the gas-phase reaction ZrH3 → ZrH2 + H
functional: ωB97M(2)//PBE0-D3(BJ)
remark: not checked against measurements; a ground state's spin is unsure
bond dissociation enthalpy at 298 K: 305.0 kJ/mol

gas-phase reaction Fe(iPrCp)2 → Fe(iPrCp) + iPrCp
functional: PBE0-D3(BJ)
remark: not checked against measurements; a ground state's spin is unsure
bond dissociation enthalpy at 298 K: 385.3 kJ/mol
reaction entropy at 298 K and 1 bar: 266 J/(mol K)

the gas-phase reaction GaMe2(CF3) → GaMe(CF3) + Me
functional: r²SCAN-D4//PBE0-D3(BJ)
remark: not checked against measurements
bond dissociation enthalpy at 298 K: 296.7 kJ/mol

gas-phase reaction S(OtBu)2 → S(OtBu) + OtBu
functional: ωB97M-V//PBE0-D3(BJ)
remark: not checked against measurements
bond dissociation enthalpy at 298 K: 271.7 kJ/mol
Gibbs energy of reaction at 298 K and 1 bar: 212 kJ/mol
Gibbs energy of reaction at 500 K and 1 bar: 168 kJ/mol
Gibbs energy of reaction at 700 K and 1 bar: 126 kJ/mol

gas-phase reaction SiF3(acac) → SiF2(acac) + F, acac: acetylacetonato
functional: ωB97M-V//PBE0-D3(BJ)
bond dissociation enthalpy at 298 K: 492.5 kJ/mol
Gibbs energy of reaction at 298 K and 1 bar: 453 kJ/mol
Gibbs energy of reaction at 500 K and 1 bar: 424 kJ/mol
Gibbs energy of reaction at 700 K and 1 bar: 395 kJ/mol

gas-phase reaction WOCl4(NHMe2) → WOCl4 + HNMe2
functional: CCSD(T)//PBE0-D3(BJ)
bond dissociation enthalpy at 298 K: 109.6 kJ/mol

gas-phase reaction WF5(OtBu) → WF5 + OtBu
functional: ωB97M-V//PBE0-D3(BJ)
remark: not checked against measurements; unsure, as CCSD(T) disagrees
bond dissociation enthalpy at 298 K: 379.0 kJ/mol
Gibbs energy of reaction at 298 K and 1 bar: 321 kJ/mol
Gibbs energy of reaction at 500 K and 1 bar: 280 kJ/mol
Gibbs energy of reaction at 700 K and 1 bar: 239 kJ/mol

the gas-phase reaction NbF4(OH) → NbF4 + OH
functional: r²SCAN-D4//PBE0-D3(BJ)
remark: not checked against measurements
bond dissociation enthalpy at 298 K: 429.0 kJ/mol

gas-phase reaction GeH3(OMe) → GeH3 + OMe
functional: PBE0-D3(BJ)
remark: not checked against measurements
bond dissociation enthalpy at 298 K: 340.8 kJ/mol
reaction entropy at 298 K and 1 bar: 155 J/(mol K)

gas-phase reaction ZnMe2(NHMe2) → ZnMe2 + HNMe2
functional: PBE0-D3(BJ)
remark: not checked against measurements
bond dissociation enthalpy at 298 K: 36.7 kJ/mol
reaction entropy at 298 K and 1 bar: 134 J/(mol K)

gas-phase reaction GeCl3I → GeCl3 + I
functional: ωB97M(2)//PBE0-D3(BJ)
bond dissociation enthalpy at 298 K: 250.8 kJ/mol

gas-phase reaction As(OEt)3 → As(OEt)2 + OEt
functional: CCSD(T)//PBE0-D3(BJ)
remark: not checked against measurements
bond dissociation enthalpy at 298 K: 330.7 kJ/mol

gas-phase reaction AlEtCl2 → AlEtCl + Cl
functional: r²SCAN-D4//PBE0-D3(BJ)
remark: not checked against measurements
bond dissociation enthalpy at 298 K: 488.0 kJ/mol

gas-phase reaction Ti(NHMe)4 → Ti(NHMe)3 + NHMe
functional: PBE0-D3(BJ)
remark: not checked against measurements
bond dissociation enthalpy at 298 K: 325.0 kJ/mol
reaction entropy at 298 K and 1 bar: 172 J/(mol K)

gas-phase reaction SrH2 → SrH + H
functional: PBE0-D3(BJ)
remark: not checked against measurements
bond dissociation enthalpy at 298 K: 223.9 kJ/mol
reaction entropy at 298 K and 1 bar: 94 J/(mol K)

gas-phase reaction SbMe2(SiH3) → SbMe2 + SiH3
functional: r²SCAN-D4//PBE0-D3(BJ)
bond dissociation enthalpy at 298 K: 227.1 kJ/mol

gas-phase reaction Zr(NMe2)(OiPr)3 → Zr(OiPr)3 + NMe2
functional: PBE0-D3(BJ)
remark: not checked against measurements
bond dissociation enthalpy at 298 K: 345.5 kJ/mol
reaction entropy at 298 K and 1 bar: 208 J/(mol K)

the gas-phase reaction Si(NEtMe)4 → Si(NEtMe)3 + NEtMe
functional: r²SCAN-D4//PBE0-D3(BJ)
remark: not checked against measurements
bond dissociation enthalpy at 298 K: 372.5 kJ/mol

gas-phase reaction InMe2(OAc) → InMe2 + OAc
functional: ωB97M(2)//PBE0-D3(BJ)
remark: not checked against measurements
bond dissociation enthalpy at 298 K: 452.8 kJ/mol

gas-phase reaction GaMe2(NEt2) → GaMe2 + NEt2
functional: PBE0-D3(BJ)
remark: not checked against measurements
bond dissociation enthalpy at 298 K: 314.5 kJ/mol
reaction entropy at 298 K and 1 bar: 189 J/(mol K)

gas-phase reaction InMeCl2 → InCl2 + Me
functional: CCSD(T)//PBE0-D3(BJ)
remark: not checked against measurements
bond dissociation enthalpy at 298 K: 263.1 kJ/mol

gas-phase reaction SnCl3(iPr-amd) → SnCl3 + iPr-amd, iPr-amd: N,N'-diisopropylacetamidinato
functional: CCSD(T)//PBE0-D3(BJ)
remark: not checked against measurements
bond dissociation enthalpy at 298 K: 337.8 kJ/mol

the gas-phase reaction Rh(allyl)(CO)2 → Rh(CO)2 + allyl
functional: ωB97M(2)//PBE0-D3(BJ)
remark: not checked against measurements
bond dissociation enthalpy at 298 K: 352.8 kJ/mol

the gas-phase reaction SiH2(NEt2)2 → SiH2(NEt2) + NEt2
functional: PBE0-D3(BJ)
remark: not checked against measurements
bond dissociation enthalpy at 298 K: 362.6 kJ/mol
reaction entropy at 298 K and 1 bar: 205 J/(mol K)

gas-phase reaction Ni(CO)3(PH3) → Ni(CO)3 + PH3
functional: CCSD(T)//PBE0-D3(BJ)
remark: the program warned about an electronic state
bond dissociation enthalpy at 298 K: 105.7 kJ/mol

the gas-phase reaction TiCl3(OPh) → TiCl3 + OPh
functional: PBE0-D3(BJ)
remark: not checked against measurements
bond dissociation enthalpy at 298 K: 307.4 kJ/mol
reaction entropy at 298 K and 1 bar: 167 J/(mol K)

gas-phase reaction ZnCl(SMe) → ZnCl + SMe
functional: PBE0-D3(BJ)
remark: not checked against measurements
bond dissociation enthalpy at 298 K: 309.2 kJ/mol
reaction entropy at 298 K and 1 bar: 145 J/(mol K)

gas-phase reaction P(iPr)3 → P(iPr)2 + iPr
functional: CCSD(T)//PBE0-D3(BJ)
bond dissociation enthalpy at 298 K: 276.9 kJ/mol

gas-phase reaction GaF2(OH) → GaF(OH) + F
functional: ωB97M-V//PBE0-D3(BJ)
remark: not checked against measurements
bond dissociation enthalpy at 298 K: 504.6 kJ/mol
Gibbs energy of reaction at 298 K and 1 bar: 464 kJ/mol
Gibbs energy of reaction at 500 K and 1 bar: 436 kJ/mol
Gibbs energy of reaction at 700 K and 1 bar: 408 kJ/mol

gas-phase reaction Ti(NEtMe)4 → Ti(NEtMe)3 + NEtMe
functional: ωB97M(2)//PBE0-D3(BJ)
remark: not checked against measurements
bond dissociation enthalpy at 298 K: 341.8 kJ/mol

gas-phase reaction YF → Y + F
functional: ωB97M(2)//PBE0-D3(BJ)
remark: not checked against measurements
bond dissociation enthalpy at 298 K: 675.2 kJ/mol

gas-phase reaction PH2(NEtMe) → PH2 + NEtMe
functional: ωB97M-V//PBE0-D3(BJ)
remark: not checked against measurements
bond dissociation enthalpy at 298 K: 278.3 kJ/mol
Gibbs energy of reaction at 298 K and 1 bar: 226 kJ/mol
Gibbs energy of reaction at 500 K and 1 bar: 190 kJ/mol
Gibbs energy of reaction at 700 K and 1 bar: 155 kJ/mol